DFT results

hybrid DFT (HSE06) gives AgGaSeTe (I212121) a computed min. direct gap of 1.291 eV.
DFT (r2SCAN) predicts that Mg8SeSTe6 (Pm) has a unit-cell edge length a of 7.243 Å, a lattice constant b of 8.925 Å, a c-axis length of 7.722 Å, a calculated density of 3.563 g/cm^3, a mean nearest-neighbour (NN) spacing of 2.628 Å and a β (conventional cell) of 90.01 deg.
PET-MAD-S 1.6+D3(BJ) (machine-learned potential) gives LiCd2InTe2Se2 (Fmm2) an average volume per atom of 30 Å3/atom.
AK13 gives ordered Ga0.75Al0.25P0.5As0.5 (Pmm2) (at 1.5 gigapascals) a computed band-gap energy of 2.2 eV.
hybrid DFT (HSE06) gives Sr3Al2O6 (I4/mmm) (at 6 gigapascals) an average volume per atom of 12 Å3/atom.
hybrid DFT (HSE06) gives ZnGaAlS2O2 (C2) (biaxially strained by -2% in the (001) plane) a computed band-gap energy of 2.5 eV.
DFT (PBEsol) gives CsCaSbCl6 (P312) an effective mass of electrons of 1.25 m_e.
hybrid DFT (HSE06) gives MgIn2Cl4 (C2/m) a computed min. direct gap of 3.241 eV.
PBEsol+DMFT predicts that FeNiO3 (R-3) has a largest paramagnetic-state d-shell local moment at long times of 3.925 Bohr magnetons and a largest unscreened (instantaneous) d-shell local moment of 4.058 Bohr magnetons.
PET-OMat-S (machine-learned potential) predicts that SnGeC (P3m1) has an average volume per atom of 20 Å3/atom.
DFT (PBEsol) gives TiGeO4 (Cmmm) (+1.5% axial strain along [001] at fixed cross-section) a computed band-gap energy of 1.1 eV.
MS2 gives KLi2VO4 (I-42m) a computed min. direct gap of 4.077 eV.
PET-OMat-S (machine-learned potential) gives IrSi2 (Fm-3m) an average volume per atom of 16 Å3/atom.
DFT (r2SCAN) gives ZrTe2 (C2/m) a θD^el of 213.6 K.
DFT (r2SCAN) gives HfHgSe2 (R-3m) (in the unit cell of HfHgS2) a mean nearest-neighbour (NN) spacing of 2.807 Å and an average distance from the Se site to its 3 nearest neighbors of 2.634 Å.
DFT (r2SCAN) gives TiTaWAl (Pmmm) a calculated density of 11.20 g/cm^3, a mean nearest-neighbour (NN) spacing of 2.748 Å, a unit-cell edge length a of 3.491 Å, a lattice constant b of 4.246 Å, a c-axis length of 4.396 Å and an average distance from the W site to its 14 nearest neighbors of 2.959 Å.
DFT (PBEsol) gives ordered Rb2PtSTe0.5Se0.5 (Cm) an average first-shell bond length around the Rb site of 3.579 Å.
DFT (PBEsol) gives Mn4S3Se (Cm) (on the lattice of Cd4S3Se) a net spin moment of 2.5 Bohr magnetons per atom.
hybrid DFT (HSE06) predicts that Al2GeO5 (Cmcm) has a computed min. direct gap of 6.037 eV.
PET-OMat-S (machine-learned potential) gives Ge5C (P3m1) an average volume per atom of 20 Å3/atom.
PET-OMat-S (machine-learned potential) gives ordered Cd0.5Hg0.5S0.25Se0.5Te0.25 (C2) a bulk elastic modulus of 42 GPa.
hybrid DFT (HSE06) gives CrNb2CN2 (Immm) (biaxially strained by -1.5% in the (010) plane) a computed band-gap energy of 0.0 eV.
DFT (r2SCAN) predicts that CdMgSTe (Pmm2) (-1.5% biaxial strain in the (100) plane) has a c-axis length of 5.972 Å, a calculated density of 4.333 g/cm^3, a mean nearest-neighbour (NN) spacing of 2.572 Å, a shortest S–neighbor distance in the first coordination shell of 2.471 Å and a longest S bond length in the first coordination shell of 2.594 Å.
HSE12s gives ordered In0.125Ga0.875Sb (R3m) a computed band-gap energy of 0.5 eV.